formula & space group & system & theory & remark & result \\
\hline
monoclinic indium niobate & - & (010)-oriented surface, film thickness 17.4 Å & r2SCAN+SOC & - & calculated minimum direct band gap 3.803 eV \\
dizirconium silicide & P-62m, hexagonal & (10-10)-oriented surface, film thickness 19.0 Å & r2SCAN & - & electronic density of states near the Fermi level (within about 0.2 eV) 0.748 states/eV per atom \\
Cd6HgTe7 & R3m, rhombohedral & neutral cadmium-on-tellurium antisite (site 2 of 7), 42 atoms per supercell, pure elements as reference & r2SCAN & doubtful & E_f 3.32 eV \\
MgYPd & - & (001)-oriented film, ~13 Å thick, indexed on the ordered crystal's axes, outermost Y replaced by La & PBEsol & - & avg. NN distance rNN 2.762 Å; geometric thickness (center to center of the outermost atoms) 11.69 Å; distance from a substituted site to the nearest host atom in the film 2.853 Å \\
YBiO2I2 & P4mm, tetragonal & atomically thin sheet, 1 monolayer & LDA & doubtful: it includes the strain energy of another functional's geometry & ΔEf -2.23 eV atom⁻¹ \\
Ge2SnCl4F4 & C2/m, monoclinic & - & rev-vdW-DF2 & - & cell volume per atom 21.8 Å³/atom \\
aluminium telluride & Cc, monoclinic & (010)-oriented surface, film thickness 12.7 Å & LAK & - & valence band maximum below the vacuum level 5.23 eV \\
BaAu2GaGe & I-4m2, tetragonal & indium atom occupying a gallium lattice site, dopant: In, 20% & WC & - & electronic density of states near the Fermi level (within about 0.4 eV) 0.474 states/eV per atom \\
NbW2Mo & F-43m & Re substituting for W (next to 4 Mo and 4 W), 1 in 16 & r2SCAN & - & electronic density of states near the Fermi level (within about 0.4 eV) 0.438 states/eV per atom \\
zinc metagermanate & Pnma, orthorhombic & boron atom occupying a germanium lattice site, 1 of 8 replaced & HSE06 & - & calculated maximum gap around the Fermi energy 2.824 eV; calculated highest occupied to lowest unoccupied eigenvalue gap 2.824 eV; total spin moment ms of the cell 1 μB; highest spin moment of any atom 0.432 μB \\
Ni2Cu7 & P-31m, trigonal & (10-10)-oriented surface, film thickness 11.2 Å & r2SCAN+rVV10 & - & calculated electronic band gap 0.00 eV \\
In2Sn & C2/m, monoclinic & (001)-oriented surface, film thickness 13.0 Å & r2SCAN & doubtful & electronic density of states near the Fermi level (within about 0.2 eV) 0.396 states/eV per atom \\
Ba2Sr2RhAu & P-4m2, tetragonal & - & PBEsol & - & cell volume per atom 35.4 Å³/atom \\
SrZn2Ge2 & P4/nmm, tetragonal & (100)-oriented surface, film thickness 8.7 Å & r2SCAN+SOC & - & electronic density of states near the Fermi level (within about 0.2 eV) 0.303 states/eV per atom \\
Pt4AgZn5 & P4/mmm, tetragonal & neutral platinum monovacancy (site 2 of 2), 40 atoms per supercell, pure elements as reference & MACE-MPA-0 (machine-learned potential) & - & E_f 1.18 eV \\
ZrS2I2 & P-1, triclinic & atomically thin sheet, 3L & rVV10 & - & conduction band minimum below the vacuum level 4.77 eV \\
Na2CuAs & Cmcm, orthorhombic & neutral sodium monovacancy, 32 atoms per supercell, pure elements as reference & SCAN+rVV10 & doubtful: it includes the strain energy of another functional's geometry & E_f 1.72 eV \\
Fe3Al2Si3 & P-1, triclinic & tellurium atom occupying an aluminum lattice site (13-fold site), 1 of 8 replaced & r2SCAN+rVV10 & doubtful & total spin moment ms of the cell 3 μB; highest spin moment of any atom 0.976 μB \\
Sn3Ge4C & P3m1, trigonal & neutral tin monovacancy (site 1 of 3), calculated in a cell of 32 atoms & optB88-vdW & - & electronic density of states near the Fermi level (within about 0.4 eV) 0.229 states/eV per atom \\
Mg2GeSnN4 & I-4, tetragonal & - & PBEsol & doubtful: it relaxed to a cell whose proportions differ from the given one's by over 8% & cell volume per atom 12.8 Å³/atom \\
AgCu6In & P-6m2, hexagonal & manganese atom occupying a copper lattice site (site 1 of 2), 1 of 18 replaced & SevenNet-l3i5 (machine-learned potential) & - & substitutional energy 0.49 eV \\
ordered Zr0.5Ti0.5Se2 & P2/m, monoclinic & bismuth atom occupying a selenium lattice site (next to 2 Ti and 1 Zr), 1 of 16 replaced & r2SCAN+SOC & - & electronic density of states near the Fermi level (within about 0.4 eV) 0.338 states/eV per atom \\
CaC2-type barium peroxide & - & (100)-oriented surface, film thickness 20.8 Å & HSE06 & - & conduction band minimum below the vacuum level 1.25 eV \\
SnGe6 & P-1, triclinic & neutral germanium-on-tin antisite, 28-site supercell, μ_Ge at the Ge-rich limit & r2SCAN & doubtful: it includes the strain energy of another functional's geometry & E_f 0.07 eV \\